Simulation summary

crystal; symmetry; theory; remark; formation energy per atom [eV/atom]; measured
Be4 Pb1 S1 Se4; I-4m2; PET-MAD-S 1.6 (machine-learned potential); -; -0.79; -
In3Ga3NPSb4; Pmm2; LAK; doubtful: it includes the strain energy of another functional's geometry; -0.14; -
ordered MoSi0.5Ge1.5; C2; r²SCAN; -; -0.07; -
In4Al3P4Sb3; R3m; PET-MAD-S 1.6 (machine-learned potential); -; -0.33; -
Ba2 Cu1 S3; Immm; MACE-MPA-0 (machine-learned potential); -; -1.41; -
Li1 S2 Sc1; P-3m1; rSCAN; -; -2.03; -
As1 B2 Bi3 Ga2; C2; AM05; doubtful: it includes the strain energy of another functional's geometry; 0.37; -
Bi1 La1 Li2 S2 Se2; P2/m; PBEsol; -; -1.25; -
C1 Ge2 N4; Aea2; r²SCAN; -; 0.00; -
SnGe7; I-42m; HSE06; -; 0.03; -
Cr1 Ta1 W2; Imm2; optPBE-vdW; -; 0.01; -
Ca1 Lu3; P-6m2; PET-OMAD-S (machine-learned potential); -; 0.09; -
Cu1 Sc1 Se2; I-42d; SG4; -; -0.89; -
K3 S1 Sc3 Se2 Te3; Cm; r2SCAN+D3(BJ)-ATM; doubtful: it includes the strain energy of another functional's geometry; -1.72; -
Mo9 Ta2 Ti1; Immm; HSE06; -; -0.13; -
Ga2 La1 Lu1 Zr1; I-4m2; PET-OMat-S (machine-learned potential); -; -0.39; -
TiIrGe; P-6m2; TPSS; -; -0.74; -
Mo1 Pt3; P4/mmm; optB88-vdW; -; -0.27; -
Ba1 In1 Pt1 Sn2; Imm2; HSE06; -; -0.74; -
WMoSi2; Imm2; rMS-RPBEl; -; -0.13; -
MgLaZn2Ge2; P-3m1; TM; doubtful: it includes the strain energy of another functional's geometry; -0.47; -
CaYPd4Zn2; P-6m2; LDA; doubtful: it includes the strain energy of another functional's geometry; -0.69; -
Hf3 Mo1 Ru2; P4/mmm; BLYP+SOC; doubtful: it includes the strain energy of another functional's geometry; -0.54; -
Hf1 Nb4 Ta4 V1; P-1; LDA; doubtful: it includes the strain energy of another functional's geometry; 0.05; -
ordered Sn0.2Ge0.7Si0.1; Imm2; HSE06; -; 0.05; -
Sr3Fe2O5; Immm; PBEsol; doubtful; -2.18; -
WOCl4; P-1; HSE06+D3(BJ); -; -1.22; WOCl4 (I4): formation enthalpy -671.11 kJ/mol (single crystal, 298.15 K, solution calorimetry)
CuReO4; I-4; HSE06; -; -1.22; -
As2 Cs1 K2 Rb1 Zn1; R3m; r2SCAN+D4; doubtful: it includes the strain energy of another functional's geometry; -0.54; -
Cr1 Pt5; P-62m; PBEsol; not the ground state; -0.08; -
Ba1 Ca1 Mo1 O6 Sr1; F-43m; HSE06; -; -2.68; -
Cr4 Nb1 Ti1; F-43m; LDA; -; -0.09; -